SnNi2Ti2 [P4/mbm] | r²SCAN | density 7.48 g/cm³ | energy above competing phases 43 meV/atom | cohesive energy 4.85 eV/atom | states at Fermi level 0.54 per eV per atom
Zn3SmN3 [P3m1] | r²SCAN | volume 14 Å³/atom
Be4HgS5 [I-4] | r²SCAN+rVV10 | magnetic moment 0.0 μB/atom
CuLi3Se2 [Ibam] | r²SCAN | formation energy -1.1 eV/atom
ordered KTe0.5Se1.5 [P-3] | r²SCAN+rVV10 | volume 34 Å³/atom
Co4ThB [P6/mmm], u: 6.8, double counting: fixed, kelvin: 600 | PBEsol+DMFT at 600 K with U = 6.8 eV and a fixed double counting, paramagnetic | paramagnet's gap by DMFT 0.0 eV | mass enhancement by DMFT 1.9 | electronic heat capacity coefficient γ by DMFT, per formula unit 58.9 mJ/(mol K²) | paramagnet's largest lasting local moment along one axis by DMFT 0.9 μB | largest instantaneous local moment along one axis by DMFT 1.62 μB
BaGe2S4 [C2] | r²SCAN | formation energy -1.0 eV/atom
ReNiY2O6 [P21/c] | r²SCAN | formation energy -2.6 eV/atom
CuLaLi2As2 [P3m1] | HSE | calculated least direct gap 1.32 eV
Ru2DySi2 [I4/mmm] | GGA-PBE | formation energy -0.9 eV/atom
CrCaF4 [P4/mcc] | r²SCAN+U | magnetic moment 0.0 μB/atom
KRbO [Pnma] | r²SCAN | volume 23 Å³/atom
Be11SiB2C4 [Pmmn] | HSE | calculated least direct gap 0.76 eV
AgCsTe2 [P4/nmm] | the learned potential PET-MAD, at its own relaxed structure and not DFT's | volume in a learned potential, at its own relaxed structure 36.01 Å³ per atom | formation energy in a learned potential, at its own relaxed structures -0.633 eV per atom | energy above rivals in a learned potential, at its own relaxed structures 18 meV per atom
BiCs2IO6 [Fm-3m] | r²SCAN+rVV10 | volume 16 Å³/atom
Hg3Tl2S4 [R3m] | GGA-PBEsol | density 7.92 g/cm³
Hf2NS2 [R-3m] | r²SCAN+rVV10 | magnetic moment 0.0 μB/atom
NiFeB2 [Amm2] | r²SCAN | formation energy -0.3 eV/atom
Ti2BiNaO6 [P4mm] | r²SCAN+rVV10 | volume 12 Å³/atom
PbGeTeO6 [P312] | r²SCAN+rVV10 | density 6.85 g/cm³ | energy above competing phases -16 meV/atom | cohesive energy 4.47 eV/atom
ScMg5Au4 [R-3m] | r²SCAN | bulk modulus 81 GPa
Ti2AcSrO6 [Fm-3m] | r²SCAN+U | formation energy -3.5 eV/atom
MoHoBS [P63mc] | GGA-PBE (remark: 4f moments left out) | magnetic moment 0.0 μB/atom
Mn2NaSbO6 [C2/m] | a test of r²SCAN's magnetic order (no splitting calculated) | mean altermagnetic splitting in HSE06 0.000 eV